Computed values

r2SCAN meta-GGA run on Pt1 Sr3 Zn1 (space group P2_1/m, monoclinic) finished: width of hyperbolic range = 0.00 eV, mean interband ε2 from 800 to 2500 nm = 21
r2SCAN meta-GGA run on HfNb5 (space group Cmmm) finished: width of hyperbolic range = 0.00 eV, mean interband ε2 from 800 to 2500 nm = 48
r2SCAN meta-GGA run on Y3Pt5 (space group Cmmm) finished: width of hyperbolic range = 0.00 eV, mean interband ε2 from 800 to 2500 nm = 38
r2SCAN meta-GGA run on Ba1 Ga1 Mg1 Zn2 (space group Imm2, orthorhombic) finished: width of hyperbolic range = 0.00 eV, mean interband ε2 from 800 to 2500 nm = 30
r2SCAN meta-GGA run on IrPd2Zn3Ga3 (space group P-62m) finished: width of hyperbolic range = 0.00 eV, mean interband ε2 from 800 to 2500 nm = 46
r2SCAN meta-GGA run on C2 Hf4 Sb1 Te1 (space group P-6m2, hexagonal) finished: width of hyperbolic range = 0.00 eV, mean interband ε2 from 800 to 2500 nm = 33
r2SCAN meta-GGA run on ZnGa12Al7 (space group R-3) finished: width of hyperbolic range = 0.00 eV, mean interband ε2 from 800 to 2500 nm = 145
r²SCAN+rVV10 run on La2 O1 Sc1 Y1 (space group P4/mmm, tetragonal) finished: width of hyperbolic range = 0.00 eV, mean interband ε2 from 800 to 2500 nm = 37
r2SCAN meta-GGA run on CaRuAsF (space group P4/nmm) finished: width of hyperbolic range = 0.31 eV, mean interband ε2 from 800 to 2500 nm = 4.5
r2SCAN meta-GGA run on CaYbZn4 (space group Imm2) finished: width of hyperbolic range = 0.00 eV, mean interband ε2 from 800 to 2500 nm = 48
r2SCAN meta-GGA run on Cu2 Ir1 Zr3 (space group Cmmm, orthorhombic) finished: width of hyperbolic range = 0.00 eV, mean interband ε2 from 800 to 2500 nm = 46
r2SCAN meta-GGA run on Pd3 Sb1 Sn2 (space group Cmcm, orthorhombic) finished: width of hyperbolic range = 0.00 eV, mean interband ε2 from 800 to 2500 nm = 38
r2SCAN meta-GGA run on Ti3CPN (space group P-3m1) finished: width of hyperbolic range = 0.00 eV, mean interband ε2 from 800 to 2500 nm = 54
r2SCAN meta-GGA run on ScMg2Ir (space group Cmcm) finished: width of hyperbolic range = 0.00 eV, mean interband ε2 from 800 to 2500 nm = 29
r2SCAN meta-GGA run on Ga2 Mn1 Ni3 (space group P4/mmm, tetragonal) finished: width of hyperbolic range = 0.00 eV, mean interband ε2 from 800 to 2500 nm = 36
r2SCAN meta-GGA run on Al1 Hf1 Nb2 (space group P2_1/m, monoclinic) finished: width of hyperbolic range = 0.00 eV, mean interband ε2 from 800 to 2500 nm = 45
r2SCAN meta-GGA run on Zr6NbZn (space group Fmmm) finished: width of hyperbolic range = 0.00 eV, mean interband ε2 from 800 to 2500 nm = 60
r2SCAN meta-GGA run on Mg3 Zn5 (space group Cmmm, orthorhombic) finished: width of hyperbolic range = 0.00 eV, mean interband ε2 from 800 to 2500 nm = 66
r2SCAN meta-GGA run on Sc3NbNi8 (space group R3m) finished: width of hyperbolic range = 0.00 eV, mean interband ε2 from 800 to 2500 nm = 62
r2SCAN meta-GGA run on C3 Hf8 N3 P2 (space group P-3m1, trigonal) finished: width of hyperbolic range = 0.00 eV, mean interband ε2 from 800 to 2500 nm = 38
r2SCAN meta-GGA run on Ca6 Pt5 (space group Immm, orthorhombic) finished: width of hyperbolic range = 0.00 eV, mean interband ε2 from 800 to 2500 nm = 40
r2SCAN meta-GGA run on O13 Ta6 (space group C2/m, monoclinic) finished: width of hyperbolic range = 0.64 eV, mean interband ε2 from 800 to 2500 nm = 6.5
r2SCAN meta-GGA run on Y4Rh4Ga (space group C2/m) finished: width of hyperbolic range = 0.00 eV, mean interband ε2 from 800 to 2500 nm = 36
r2SCAN meta-GGA run on In1 Pt5 Sc6 (space group Cmmm, orthorhombic) finished: width of hyperbolic range = 0.00 eV, mean interband ε2 from 800 to 2500 nm = 28